First-principles data

Cs2SiCl3F3 [Fmm2] / r2SCAN / hole mass (harmonic mean over directions) 1.537 m_e